{"compound": "rubidium gallium sulfide RbGaS2", "space_group": "C2/c", "method": "r²SCAN+rVV10", "hole effective mass along a [m0]": 1.2, "m_h* along b [m0]": 1.2}
{"compound": "2H-BaMnO3", "space_group": "P63/mmc", "method": "r²SCAN+U", "hole effective mass in the ab plane [m0]": 3.9, "c-axis hole effective mass [m0]": 2.8}